DFT results

Task: estimate the DFT (r2SCAN) result for Ga3PAsSb in P3m1, #156.
Answer: lowest ω_opt(Γ) (< 0 if imaginary) 50.58 cm^-1

Q: What does PET-OMAD-S (machine-learned potential) give for Cd3SSeTe in Cm, #8 (remark: without LO-TO splitting)?
A: The highest phonon wavenumber at q = 0 (without LO–TO splitting) is 265 cm^-1.

Task: estimate the HSE06@PBE result for GaAl2SbAs2 in I-4m2, #119.
Answer: calculated Eg^dir 1.452 eV

Q: What does DFT (PBEsol) give for tetragonal rutile tin dioxide (uniaxial strain ε = +1.6% along [001]) (remark: without LO-TO splitting)?
A: The highest phonon wavenumber at q = 0 (without LO–TO splitting) is 734 cm^-1.
Experimentally, unstrained SnO2 (rutile, P42/mnm) has a highest zone-centre phonon of 776 cm⁻¹ (single crystal, B2g, Raman).

Task: estimate the MS2 result for a 2D sheet of ordered Sn0.5Ge0.5SSe (-2% uniaxial strain along the shortest lattice vector).
Answer: E_vac − E_CBM 5.4 eV

Task: estimate the SevenNet-l3i5 (machine-learned potential) result for Cs4TlF5 in C2/m.
Answer: formation enthalpy -2.5 eV/atom

Task: estimate the DFT (LDA) result for HfZrO4 in P-4m2.
Answer: calculated Eg^dir 4.250 eV

Q: What does DFT (PBEsol) give for copper tantalum selenide (Cu3TaSe4) in P-43m, #215 (remark: without LO-TO splitting)?
A: The highest phonon wavenumber at q = 0 (without LO–TO splitting) is 279 cm^-1.

Q: What does vdW-DF-cx give for ZrTaTi2Si4 in Pmmm?
A: The near-Fermi-level density of states (DOS, window half-width ≈ 0.2 eV) is 0.550 states/eV per atom.

Q: What does DFT (PBEsol) give for ordered W0.5Mo0.5O3 in Imma, #74 (shear strain of +5.4% between the [010] and [001] directions)?
A: The ΔE vs. the undeformed cell is 6.791 meV atom⁻¹ and the σ_shear is 2.914 GPa.

Task: estimate the DFT (PBEsol) result for ordered Al0.2Sc0.8N in I4/m, #87.
Answer: second-order elastic constant C33 408.0 GPa, second-order elastic constant C44 175.1 GPa, Poisson's ratio (Hill) 0.203, longitudinal wave speed cL in a polycrystal 10.02 km/s, isotropic aggregate VS 6.119 km/s and Debye temperature (elastic) 913.3 K

Task: estimate the DFT (PBEsol) result for HgCd3S2Se2 in P3m1 (+1% biaxial strain in the (0001) plane) (remark: without LO-TO splitting).
Answer: highest phonon wavenumber at q = 0 (without LO–TO splitting) 279 cm^-1

Task: estimate the DFT (LDA) result for RuNbN2 in R-3m, #166 (lattice parameters set to CrNbN2 values).
Answer: calculated band gap Eg 0.0 eV

Task: estimate the rSCAN result for Fe3Co3Ga2C in P4mm (at 6 GPa).
Answer: total magnetic moment per atom 1.1 μ_B/atom

Task: estimate the PW91 result for ordered Na0.5Li0.5NbO3 in R3, #146 (+1.5% biaxial (0001) strain at constant perpendicular cell length) (remark: doubtful).
Answer: harmonic mean of the directional hole effective masses 2.688 m0

Task: estimate the PBE+D3(BJ) result for ordered TlGaS0.75Se1.25 in P3m1, #156 (+2% (0001) biaxial strain).
Answer: ΔE vs. the undeformed cell 4.468 meV atom⁻¹ and average in-plane normal stress (+ tensile, − compressive) 1.429 GPa

Task: estimate the optB86b-vdW result for Pb4FeRuTa2O12 in I4/mmm, #139 (remark: doubtful: it includes the strain energy of another functional's geometry).
Answer: formation enthalpy -1.9 eV/atom

Q: What does PET-MAD-S 1.6 (machine-learned potential) give for anatase (titanium dioxide)?
A: The modulus of rigidity (Hill average) is 52.33 GPa, the VRH-averaged elastic modulus E is 143.3 GPa, the total-energy difference E − E_C2/c is -133.8 meV atom⁻¹, the Poisson's ratio (Hill) is 0.369, the longitudinal wave speed cL in a polycrystal is 8.038 km/s and the isotropic aggregate VS is 3.663 km/s.
Measurements on TiO2 (phase not stated) find a shear modulus of 113 GPa (polycrystal, 298 K). Measurements on TiO2 (rutile, P42/mnm) find a Poisson's ratio of 0.28, a longitudinal speed of sound of 9.21 km/s (isotropic polycrystalline average) and a transverse speed of sound of 5.14 km/s (polycrystal). Measurements on TiO2 (tetragonal) find a Young's modulus of 283 GPa.

Q: What does PW91+SOC give for a 2D sheet of tin disulfide (SnS2)?
A: The calculated Eg^dir is 1.784 eV.

Task: estimate the DFT (r2SCAN) result for thallium arsenic selenide (Tl3AsSe3) in R3m, #160 (+2% (10-10) biaxial strain).
Answer: electron band mass 0.41 m0

Task: estimate the DFT (PBE) result for NbWS2Se2 in P3m1, #156 (remark: doubtful: it includes the strain energy of another functional's geometry).
Answer: formation enthalpy -0.8 eV/atom

Task: estimate the PET-MAD-S 1.6 (machine-learned potential) result for Ni2InSb in Pmn2_1, #31 (uniaxial strain ε = -1% along [010]).
Answer: volume 16 Å³ per atom

Task: estimate the DFT (r2SCAN) result for La2FeAlO6 in P4/mmm, #123.
Answer: total magnetic moment per atom 0.5 μ_B/atom

Task: estimate the DFT (PBEsol) result for ordered Ga0.5Al0.5As in Cm, #8 (uniaxial strain ε = +0.8% along [100]).
Answer: volume 23 Å³ per atom